We ran GAM on SrAuO2 [Cmmm] and found that its volume is 16.6 Å³ per atom.

We ran HSE on Sn$_{2}$Y [P6/mmm] and found that its theoretical band gap is 0.00 eV.